Simulation summary

crystal  symmetry  method  magnetic moment per atom [μB per atom]
monoclinic lithium barium technetium oxide LiBa₃TcO₆  C2/c  r²SCAN  0.18
orthorhombic CuSe₂O₅  Pbcn  r²SCAN  0.00
CsPdNpSe3  Cmcm  r²SCAN+rVV10  0.40
Ni2InSbO6  R3  r²SCAN+U  0.00